Simulation summary

We ran GFN1-xTB (tight binding) on Sn₅GeSi₅C (Cm) (remark: doubtful: it includes the strain energy of another functional's geometry) and found that its energy of mixing from Sn6Si5C and Ge6Si5C in the Cm structure is -56.32 meV/atom.